First-principles data

| Formula | Case | Method | Remark | Result |
|---|---|---|---|---|
| neutral Ru atom interacting with a neutral Xe atom in vacuum | lowest-lying state found, central collision (b = 0), energy in the centre-of-mass frame | scalar-relativistic MP2 | not checked against measurements; less sure, as one determinant describes the pair poorly | internuclear separation at closest approach for E = 1000 eV 0.718 Å |
| Pd_Te defect in a free-standing 2H-MoTe2 monolayer | - | dielectric-dependent range-separated hybrid r2SCAN | the defect holds the carrier little better than the perfect sheet does; such values missed their lab check | ε(-/2-) − E_v 2.11 eV; E_c − ε(-/2-) -0.21 eV; vacuum-aligned ε(-1/-2) -3.28 eV |